Calculated properties

[HSE06] V_O near the SiO2/Si3N4 interface, interface 1, depth 0.2 Å into a-Si3N4, 2 silicon neighbors (remark: one site in one model; one charge is only metastable; the glass itself may hold the carrier; the defect moves or rebonds away from this site; not converged with the cell's size; this method missed its lab check): transition level above valence band of amorphous Si3N4 (+2/0) = -0.19 eV, transition level below conduction band of amorphous Si3N4 (+2/0) = 4.64 eV, transition level above valence band of amorphous SiO2 (+2/0) = 2.23 eV, transition level below conduction band of amorphous SiO2 (+2/0) = 5.25 eV
[HSE06] threefold-coordinated N with a dangling bond (bonded to two Si and one Ga) near Si3N4/Al0.25Ga0.75N interfaces on polar Al0.25Ga0.75N faces, 1.1 Å into the amorphous Si3N4 from interface 1, the metal face, (0001), of Al0.25Ga0.75N against Si3N4 (remark: one site in one model; this method missed its lab check): transition level above valence band of amorphous Si3N4 (0/-1) = 1.05 eV, transition level below conduction band of amorphous Si3N4 (0/-1) = 3.39 eV
[r2SCAN] V_N near the a-Al2O3/a-Si3N4 interface, at a depth of 0.2 Å in amorphous Si3N4 from interface 2, with 2 Al and 2 Si nearest neighbors (remark: one site in one model; a metastable level in HSE06; the defect moves or rebonds away from this site; includes a wider rearrangement of the stack; not converged with the cell's size; the same calculation in HSE06 missed its lab check): transition level above valence band of amorphous Si3N4 (+3/+2) = 2.20 eV
[HSE06] an N vacancy near the interface of Si3N4 on the polar faces of GaN, 6.0 Å into the GaN from interface 2, the N face, (000-1), of GaN against Si3N4, at a site bonded to 4 Ga (remark: one site in one model; a metastable level; this method missed its lab check): transition level above valence band of amorphous Si3N4 (+2/+1) = 0.10 eV, transition level below conduction band of amorphous Si3N4 (+2/+1) = 4.34 eV